First-principles data

KTlTaCl6 (P-31c) by r²SCAN+rVV10 -> minimum tantalum–chlorine bond distance d_min 2.41 angstrom, minimum potassium–chlorine bond distance d_min 3.11 angstrom, minimum thallium–chlorine bond distance d_min 3.16 angstrom
Bi2MgMnS4Br2 (C2/m) by r2SCAN -> minimum manganese–sulfur bond distance d_min 2.51 angstrom, minimum bismuth–sulfur bond distance d_min 2.60 angstrom, minimum magnesium–sulfur bond distance d_min 2.60 angstrom, minimum magnesium–bromine bond distance d_min 2.68 angstrom
rhombohedral LaCuPI (R-3m) by r²SCAN+rVV10 -> minimum copper–phosphorus bond distance d_min 2.36 angstrom, minimum lanthanum–phosphorus bond distance d_min 2.88 angstrom, minimum lanthanum–iodine bond distance d_min 3.28 angstrom
tetragonal Zr2TiInC (P4/mmm) by r2SCAN -> minimum titanium–carbon bond distance d_min 2.10 angstrom, minimum zirconium–carbon bond distance d_min 2.30 angstrom, minimum zirconium–indium bond distance d_min 3.12 angstrom